{"compound": "In-Ga-Zn oxide (amorphous, 10:1:1 metal atomic ratio)", "system": "O atom (bonded to 4 In; 3.51 Å from the defect) at an O vacancy (charge +2; the missing O was bonded to 3 In and 1 Zn; nearest metals In at 2.0 Å, Zn at 2.2 Å, In at 2.2 Å, In at 2.9 Å and Zn at 3.1 Å)", "method": "r2SCAN meta-GGA", "remark": "such values missed their lab check; a learned potential made the glass; includes a lasting rearrangement of the glass", "quadrupole coupling C_Q of ¹⁷O [MHz]": 2.38, "field-gradient asymmetry η": 0.84}
{"compound": "F-on-S substitutional defect in suspended monolayer 2H-WS2 subjected to 4% equibiaxial tension", "method": "HSE06 hybrid DFT", "remark": "not checked against measurements", "formation energy when neutral (from F2 gas and α-S) [eV]": 0.14}
{"compound": "α-cristobalite SiO2(101) with 4.9 single silanols per nm²", "system": "band of the bend of OH bonded to Si (mixed with the Si-O stretch of OH bonded to Si; motion of the slab's own bonds; 3 modes per cell) at the reacting site after the step Ga-O-H* + HfCl4 → Ga-O-HfCl3* + HCl (earlier: GaMe3 binds at O-H and loses Me as CH4, then H2O replaces the grafted group's Me with OH, releasing CH4 (twice)), 1.6 nm² cell", "method": "rev-vdW-DF2", "remark": "such values missed their lab check in r2SCAN+rVV10; the product may have lower forms", "harmonic wavenumber (intensity-weighted mean) [cm-1]": 867}
{"compound": "hydroxylated monoclinic HfO2(-111) with 2.3×10¹⁴ cm⁻² terminal and 2.3×10¹⁴ cm⁻² bridging OH groups", "system": "reaction O-H* + Ga(NMe2)3 → O-Ga(NMe2)2* + HNMe2 (first ligand exchange), 1.31 nm² slab cell", "method": "ωB97M-V//r2SCAN+rVV10", "remark": "r2SCAN+rVV10 missed its lab check on barriers; the reference surface relaxed to a lower form; the surface rearranged as it relaxed", "activation barrier (from the adsorbed state) [eV]": 0.68, "transition-state energy (relative to the separated reactants) [eV]": -2.67, "reverse barrier (from the adsorbed products) [eV]": 1.13, "overall barrier (largest rise from any state to a later one, desorption included) [eV]": 0.87}
{"compound": "atomic I adsorbed on Si-terminated CoSi2(111) precovered with 0.7 iPr-dad per nm²", "system": "1.49 nm² cell, iPr-dad: 1,4-diisopropyl-1,4-diazabutadiene", "method": "rev-vdW-DF2", "net Bader charge on the adsorbate [e]": -0.30, "work function change on adsorption [eV]": 0.02, "highest harmonic wavenumber of the adsorbate [cm-1]": 106}
{"compound": "reactant complex of the gas-phase reaction Hf(N(CH3)2)3Cp + cyclo[NHSiH2NHSiH2] → Hf(NHSiH2NHSiH2(cyclo[CHCHCHCHCH]))(N(CH3)2)3", "system": "singlet; second reactant: a molecular model of a silazane ring of two Si; surface modeled: silicon nitride", "method": "PW6B95-D3(BJ)//ωB97X-D3(BJ)", "remark": "not checked against measurements; a structure keeps a stray imaginary mode", "enthalpy at 298 K relative to the separated reactants [kJ/mol]": -57.6}
{"compound": "gas-phase ligand exchange NbH3Cp2 + Al(CH3)3 → NbH3(CH3)Cp + Al(CH3)2Cp", "method": "transition-state theory with Eckart tunneling on r2SCAN-D4//ωB97X-D3(BJ)", "remark": "not checked against measurements; one step's saddle wasn't found in DFT", "log10 of the rate constant in cm³ molecule⁻¹ s⁻¹ (100 °C, high-pressure limit)": -36.0, "log10 of the rate constant in cm³ molecule⁻¹ s⁻¹ (200 °C, high-pressure limit)": -31.1, "log10 of the rate constant in cm³ molecule⁻¹ s⁻¹ (300 °C, high-pressure limit)": -28.2, "log10 of the rate constant in cm³ molecule⁻¹ s⁻¹ (400 °C, high-pressure limit)": -26.2}
{"compound": "interstitial O near the HfO2/Si(001) interface", "system": "0.5 Å into the amorphous HfO2 from interface 1, the upper (001) face of Si against HfO2, bonded to 1 Hf + 2 Si at charge 0, bonded to 1 Hf + 1 Si at charge -2, Fermi level at the VBM of Si, against O2 molecules", "method": "HSE06 hybrid DFT", "remark": "one site in one model; its rebonding leaves an atom further out short of a bond; not converged with the cell's size; not checked against measurements", "formation energy (charge -1) [eV]": -0.39}
{"compound": "Ge vacancy near the interface of pseudomorphic Ge on Si(001)", "system": "site with 4 bonded Ge neighbours, 8.0 Å into Ge from interface 1", "method": "HSE06 hybrid DFT", "remark": "one site in one model", "net spin moment (charge state -2) [μB]": 0.00, "shortest distance across the vacancy, Ge-Ge (charge state -2) [Å]": 2.75}
{"compound": "RuAl(110) at a terrace Cl density of 4.0 per nm²", "system": "etch step *RuCl + *Cl → RuCl2(g) (the Ru is an adatom, and takes Cl from the terrace), lateral cell area of 1.00 nm²", "method": "RPBE//r2SCAN+rVV10", "remark": "not checked against measurements; its electronic state is in doubt; r2SCAN+rVV10's magnetism here may be an artefact; the open-shell product is less sure", "overall barrier (largest rise from any state to a later one, desorption included) [eV]": 3.49}
{"compound": "Al", "space_group": "Fm-3m", "system": "Rh on Al's site at the 1/2⟨110⟩ 60° dislocation, Burgers vector 1/2⟨110⟩, line along ⟨110⟩, glide plane (111), one defect per 8.5 Å of line", "method": "DFT (PBEsol)", "distance from Rh to its nearest atom (in the bulk) [Å]": 2.77, "Löwdin charge of Rh (in the bulk) [e]": 0.32}
{"compound": "gas-phase ligand exchange Sn(CH3)4 + Si(CH3)3(N(CH3)2) → Sn(N(CH3)2)(CH3)3 + Si(CH3)4", "method": "PBE0-D3(BJ)//ωB97X-D3(BJ)", "remark": "not checked against measurements", "activation enthalpy at 298 K (from separated reactants, singlet path) [kJ/mol]": 204.4}
{"compound": "amorphous In-Ga-O with In:Ga = 1:5", "system": "In atom (bonded to 5 O; 3.01 Å from the defect) at interstitial H (charge -1; as a hydroxyl; nearest metals Ga at 2.6 Å, Ga at 2.6 Å, Ga at 2.8 Å, Ga at 2.8 Å and In at 3.0 Å)", "method": "r2SCAN meta-GGA", "remark": "not checked against measurements; a learned potential made the glass; the structure isn't a minimum in HSE06; metals trap two of the electrons, and in HSE06 such forms are almost never as stable as charge +1; includes a lasting rearrangement of the glass; without the cell's charged background, about 0.2 eV higher per unit of positive charge; with the core hole its sign may differ", "initial-state In 1s binding-energy shift (relative to its element's mean in the defect-free film) [eV]": 0.12, "initial-state In 1s binding-energy shift (relative to the same atom without the defect) [eV]": 0.15}
{"compound": "amorphous In-Ga-Zn oxide (In:Ga:Zn = 3:2:1)", "system": "Ga atom (bonded to 5 O; to 4 O without the defect; 2.61 Å from the defect) at interstitial H (charge +1; as a hydroxyl; nearest metals Ga at 2.5 Å, In at 2.6 Å, Ga at 2.6 Å, In at 2.7 Å and In at 2.8 Å)", "method": "HSE06 on r2SCAN geometries", "remark": "such values missed their lab check; a learned potential made the glass; the sign means little, as η is near 1", "quadrupole coupling C_Q of ⁷¹Ga [MHz]": -7.3}
{"compound": "hydrogen-free silicon oxycarbide glass with 9 atomic percent carbon (simulated as Si42C10O64)", "system": "reaction Si-C + H2S → Si-SH + H-C of one molecule with one Si-C bond, at one 2.05 Å bond picked for a low transition state, with the attacked Si bonded to 2 O and 2 C, and the leaving C to 4 Si at angles of 100°, 101° and 113° to the bond, with the molecule beside it, before it reacts", "method": "r2SCAN+rVV10", "remark": "the glass is a bond-switching model", "Bader charge of the attacked Si [e]": 2.95, "Bader charge of the leaving C [e]": -2.66, "Bader charge of the molecule's S [e]": 0.07, "Bader charge of the transferred H [e]": -0.01}
{"compound": "near-interface V_N–F defect in the Al2O3/Al0.25Ga0.75N(0001) stack", "system": "4.0 Å from the Al2O3/Ga-face Al0.25Ga0.75N(0001) interface (interface 1), on the Al0.25Ga0.75N side", "method": "TASK", "remark": "one site in one model; shallow levels aren't counted", "stable charge with the Fermi level at the VBM of Al0.25Ga0.75N [e]": 2, "stable charge with the Fermi level at the CBM of Al0.25Ga0.75N [e]": 0.00}